DFT results

Compound & Symmetry & Theory & Result \\
\hline
SnSeO$_{5}$ & C2/c, no. 15 & DFT (r2SCAN) & average distance between Se and its 4 nearest neighbours 1.654 Å \\
Cu$_{3}$SbTe$_{2}$Se$_{2}$ & C2, no. 5 & DFT-PBEsol & average distance between Se and its 4 nearest neighbours 2.445 Å; average distance between Te and its 4 nearest neighbours 2.611 Å \\